* CNH_ads → CN_ads + H_ads on silicon-terminated Mo₅Si₃(110): rev-vdW-DF2 N–H distance in the transition state, breaking bond 1.41 Å, abs(ν_imag) at the TS, rigid slab 1104 cm-1, net QTAIM charge on the adsorbate in the transition state -0.81 e, E_ZPE(TS) − E_ZPE(IS) -0.17 eV
* molybdenum (110) surface, bare before adsorption, with 10.7 × 10¹⁴ S atoms/cm² adsorbed, periodic surface cell, 0.84 nm² in area: r2SCAN+rVV10 (remark: this method missed its lab check on level shifts) electron work function 5.25 eV, work function change relative to the unmodified surface 0.59 eV
* step c-[CH₂CH₂CHCHCH](ad) → CpH(ad) + H(ad) on the (0001) facet of Ru: harmonic transition-state theory on r2SCAN+rVV10//rev-vdW-DF2 (remark: the same calculation in rev-vdW-DF2 missed its lab check on barriers) log10 of the forward rate constant in s⁻¹ at 200 °C 10.8, log10 of the forward rate constant in s⁻¹ at 300 °C 11.2, log10 of the forward rate constant in s⁻¹ at 400 °C 11.6, base-10 logarithm of the per-site reverse rate constant in s⁻¹ at 300 °C and unit coverages 5.4
* Ru monomer on Ta(110) with a quarter of the first-layer atoms replaced by Ag: transition-state theory on RPBE with r2SCAN+rVV10's prefactor (remark: not checked against measurements; the added element's arrangement is assumed) single-path hopping rate in the most favourable direction at 25 °C 6.5e-14 s⁻¹, single-path hopping rate in the most favourable direction at 100 °C 9.2e-09 s⁻¹, single-path hopping rate in the most favourable direction at 250 °C 0.0068 s⁻¹, single-path hopping rate in the most favourable direction at 400 °C 12 s⁻¹
* a-SiO₂ (4.1 OH/nm²), etch step (*O)2SiF2 + FNO(g) → (*O)SiF3 + *ONO (FNO breaking the Si-O back bond; once the site has reacted with 1 HF), at the Si atom initially bonded to two F (1.57, 1.58 Å) and two O (1.60, 1.61 Å), 1.61 Å bond cleaved, 1.45 nm² surface cell: HSE06-D3(BJ)//r2SCAN+rVV10 with a ωB97M-V cluster correction (remark: r2SCAN+rVV10 missed its lab check on barriers; a lower path may exist; one patch of a glass that a learned potential made; one site of one small amorphous model; the surface is metastable, as it has a lower form) ΔE‡ relative to the adsorbed reactants 0.48 eV, ΔE‡ measured from the separated reactants 0.05 eV, activation energy of the reverse reaction 0.40 eV
* gas-phase ion-pair formation e⁻ + CF2CFCF2 → CF2=C=CF2⁺ + F⁻ + e⁻, parent molecule: pentafluoroallyl radical: PBE0-D3(BJ)//ωB97X-D3(BJ) (remark: not checked against measurements) thermochemical threshold at 0 K 9.54 eV
* reaction HfHCl₃(g) → HfHCl₂(g) + Cl(g): B2GP-PLYP-D3(BJ)//ωB97X-D3(BJ) (remark: not checked against measurements) bond dissociation energy at 0 K 5.43 eV
* am-Ga₂O₃, O atom (bonded to 3 Ga at 1.84 to 1.97 Å), pristine structure from quench run 3: r2SCAN (remark: such values missed their lab check; a learned potential made the glass) C_Q(¹⁷O) 5.58 MHz, η (EFG) 0.53
* adsorbed SiH₃Cl on Si-terminated C54-TiSi₂(111): rev-vdW-DF2 (remark: this method missed its lab check on binding energies; a pose with a barely broken bond is lower; some starts fell apart, so it may be short-lived) adsorption free energy in the harmonic approximation at 200 °C and 10 Pa 0.78 eV, adsorption free energy in the harmonic approximation at 300 °C and 10 Pa 0.99 eV, adsorption free energy in the harmonic approximation at 400 °C and 10 Pa 1.19 eV
* wurtzite AlN with Be on 25% of the cation sites and Sn on 25% of the cation sites, stress-free, one quasi-random Al24Be12Sn12N48 cell: r2SCAN+rVV10 crystallographic density 4.586 g/cm3, effective polar phonon frequency for E ⊥ c 550 cm-1, effective polar phonon frequency along the c axis 516 cm-1
* a-Al₂O₃ (7.2 OH/nm²), reaction Mo(CO)6 → Mo(CO)5* + CO at a full inhibitor layer of butylamine (bound by BuNH2 + OH* → C4H10N* + H2O; 3.6 per nm²), 1.11 nm² of surface per supercell: optB88-vdW//r2SCAN+rVV10 (remark: not checked against measurements; one patch of a glass that a learned potential made; the slab has a lower form) energy change of reaction from isolated reactants to adsorbed products 0.52 eV
* TS1 for Si–N cleavage by HF in the SiCN cluster model Si(NH₂)₃-N(CH₃)₂ in aqueous solution, 3 further explicit waters, etchant at 1 mol/L, associative path; at this point: Si-F forms: ωB97M-V/SMD//B3LYP-D4 Si-N Wiberg bond order (bond to the leaving group) 0.48, IAO net charge q(Si) of the central atom 1.73 e, IAO atomic charge on the departing N atom -0.49 e, Wiberg bond index (WBI) for the incipient Si–F bond 0.18
* hydrogen-passivated germanium (110) surface, reaction GeH2(g) + H* → GeH3* (insertion in a surface bond) at a surface Ge atom, slab model with a 1.36 nm² lateral cell: rev-vdW-DF2//r2SCAN+rVV10 (remark: not checked against measurements) ΔE_ads before reaction (negative if bound) -0.92 eV, reaction energy ΔE, separated reactants → product -2.06 eV
* outward diffusion of N at the ferromagnetic Co(0001) surface, 2.1 N/nm², most stable site at 2.15–4.3 Å depth → most stable site at depth ≤ 2.15 Å: RPBE on rescaled rev-vdW-DF2 geometries energy barrier for the entire pathway, neglecting zero-point vibrational energy 1.39 eV
* C in Fd-3m, in uniaxial strain normal to (100), lateral lattice held: r2SCAN dilatation at 18% applied strain in tension 18.0 %, dilatation at 21% applied strain in tension 21.0 %, dilatation at 24% applied strain in tension 24.0 %, dilatation at 27% applied strain in tension 27.0 %, dilatation at 30% applied strain in tension 30.0 %
* a-HfO₂/a-InGaZn₄O₇ interface with a nearby oxygen vacancy, distance to interface 1 = 4.0 Å, in a-InGaZn₄O₇, neighbors 1 × In, 3 × Zn, E_F − E_VBM(a-InGaZn₄O₇) = 0, μ from the O₂ molecule: HSE06 (remark: one site in one model; not checked against measurements) formation energy (q = +1) 1.33 eV
* cubic CuZr₂S₄ in Fd3̄m, cubic, r2SCAN-relaxed structure: PBEsol areal ballistic conductance for transport normal to the (001) plane 0.319 ×10¹⁵ S/m², areal ballistic conductance for transport normal to the (110) plane 0.345 ×10¹⁵ S/m², areal ballistic conductance for transport normal to the (111) plane 0.356 ×10¹⁵ S/m²
* orthorhombic nickel monosilicide (NiSi) in Pnma, orthorhombic, hydrogen trapped by the nickel vacancy: r2SCAN+rVV10 on rescaled r2SCAN geometries (remark: not checked against measurements) common logarithm of the vacancy content per matrix atom that puts half of the H in H–vacancy complexes at 100 °C -5.1, common logarithm of the vacancy content per matrix atom that puts half of the H in H–vacancy complexes at 400 °C -3.1, common logarithm of the vacancy content per matrix atom that puts half of the H in H–vacancy complexes at 800 °C -2.2
* Ga-As scission by HOAc (aqueous, GaAs modeled as the cluster Ga(OH)₂(H₂O)-AsH₂), plus 3 explicit H2O, etchant conc. 1 M, route beginning with attachment of the incoming group to the metal: B3LYP-D4/C-PCM (remark: this method missed its lab check; a lower path may exist; the metal has fewer neighbors than in many solids, so may react far more easily than its film; the metal may hold too few waters; ωB97M-V's barriers on metals are below measured ones) free energy rise between the two structures that determine the ωB97M-V barrier (25 °C) 93.3 kJ/mol
* H₂O_ads → OH_ads + H_ads on aluminum-terminated Al₃Ta(110): rev-vdW-DF2 (remark: not checked against measurements) Δ_rE for separately adsorbed species -0.85 eV
* single Br dopant replacing a host atom 2.1 Å under the Cu(111) surface: r2SCAN+rVV10 on rescaled rev-vdW-DF2 geometries (remark: the same calculation in rev-vdW-DF2 missed its lab check on pure metals) substitution energy of Br for Cu (Br referenced to gas-phase HBr minus ½ H₂, Cu to solid Cu) 2.45 eV, segregation energy E_seg with respect to the same type of site at a depth of 4.1 Å (negative if this site is favoured) -0.15 eV
* hydrogen interstitial (H_i) in the vicinity of the interface between HfO₂/SiO₂ and Si₀.₇₅Ge₀.₂₅(001) coherently strained to silicon, 1.6 Å into the amorphous SiO2 from interface 4, the lower (001) face of Si0.75Ge0.25 against SiO2, bonded to 1 O at charge +1, bonded to 1 Si at charge -1: HISS (remark: one site in one model; shallow levels aren't counted; probably a metastable form) equilibrium charge state with E_F = E_VBM of Si₀.₇₅Ge₀.₂₅ 1 e, favored charge state under n-type-limit conditions, E_F = E_C of Si₀.₇₅Ge₀.₂₅ -1 e
* interstitial H in amorphous Ga-Zn-O with an Ga/Zn atomic ratio of 1/2, 156-atom supercell, sample 4: HSE06 (remark: a learned potential made the glass; not checked against measurements; the RPA puts such levels lower in energy) conduction band minimum minus the (+1/-1) transition level from the lowest formation energy over sites in each charge state (only the hydride included for -1) -0.49 eV, E_c − E(+1/-1), lowest-energy site for each charge state -0.49 eV
* h-BN in P63/mmc, vacancy of B next to a vacancy of N, at the measured lattice, charge -1, spin 1/2, about C2v symmetry, nucleus: B with 3 N at 1.40 to 1.50 Å, 1.4 Å from the atom with the most spin, mean of 2 alike: HSE06 e²qQ/h for ¹¹B 3.41 MHz, quadrupole asymmetry parameter 0.41, spin density integrated over the atom's Voronoi cell 0.012 electrons, PAW-sphere s spin population of the atom 0.003 electrons, spin-up minus spin-down p occupation in the atom's PAW sphere 0.003 electrons